α-cristobalite SiO2(101) with 4.9 single silanols per nm², O atom (in C3H11HfO6Ti; bonded to Ti and Hf; accepting an H bond from O) of the adsorbed product of the step Hf-O-H* + Ti(OMe)4 → Hf-O-Ti(OMe)3* + MeOH (earlier: HfCl4 binds at O-H and loses Cl as HCl, then H2O replaces the grafted group's Cl with OH, releasing HCl (three times)), coverage 0.61 per nm² / PBEsol ΔSCF on r2SCAN+rVV10 geometries (remark: its lab check passed, but had no case like this; the product may have lower forms) / oxygen 1s ionisation energy referred to the adsorbate-free surface's vacuum level after calibration against a single measured line 536.23 eV / XPS chemical shift of O 1s from the substrate component -1.71 eV
bare (0001) surface of α-Al2O3, surface O atom (bonded to H and 3 Al; donating an H bond to O; 0.1 Å below the adsorbate-free surface's top heavy atom) beside reacted CF3COOH (split into C2F3O2 (on Al) and H (on O)), surface coverage 0.73 nm⁻² / r2SCAN ΔSCF on r2SCAN+rVV10 geometries (remark: its lab check passed, but had no case like this; other products may be lower) / oxygen 1s ionisation energy referred to the adsorbate-free surface's vacuum level after calibration against a single measured line 537.58 eV / XPS chemical shift of O 1s from the substrate component 2.24 eV / initial-state component of the O 1s binding energy shift with respect to the substrate line 1.49 eV / final-state contribution to the O 1s core-level shift relative to the substrate peak 0.75 eV
a-HfO2 functionalized with OH at 6.7 groups/nm², O atom (in ClOS; bonded to S, and to Hf of the surface) of reacted SOCl2 (split into ClO2S (with O from the slab, on Hf) and Cl (on Hf)), surface coverage 0.84 nm⁻² / r2SCAN ΔSCF on r2SCAN+rVV10 geometries (remark: its lab check passed, but had no case like this; one small patch, and a learned potential made the glass; other products may be lower) / oxygen 1s ionisation energy referred to the adsorbate-free surface's vacuum level after calibration against a single measured line 536.39 eV / XPS chemical shift of O 1s from the substrate component 2.04 eV / initial-state component of the O 1s binding energy shift with respect to the substrate line 1.41 eV / final-state contribution to the O 1s core-level shift relative to the substrate peak 0.63 eV